First-principles data

- the transition state of the gas-phase protolysis Zr(NH2)Cl3 + NH3 → Zr(NH2)2Cl2 + HCl, singlet path: ωB97X-D3(BJ) r(Zr–Cl) for the bond being broken 3.04 Å, Mayer bond order of the scissile zirconium–chlorine bond 0.25, r(H–N) for the bond being broken 1.94 Å, Mayer bond order of the scissile hydrogen–nitrogen bond 0.07, length of the forming Zr–N bond 2.07 Å, BO_Mayer(Zr–N) of the forming bond 0.94
- ZrCl4···CH3CH(CH3)OH reactant complex on the gas-phase protonolysis pathway to Zr(CH3CH(CH3)O)Cl3 + HCl, calculated as a singlet: ωB97X-D3(BJ) Zr-Cl internuclear distance for the bond broken in going from reactants to products 2.37 Å, Mayer bond order (MBO) of the Zr–Cl bond cleaved during the reaction 0.97, H-O internuclear distance for the bond broken in going from reactants to products 0.97 Å, Mayer bond order (MBO) of the H–O bond cleaved during the reaction 0.94, Zr-O internuclear distance for the bond formed in going from reactants to products 2.28 Å, Zr-O Mayer bond order (bond formed by the reaction) 0.29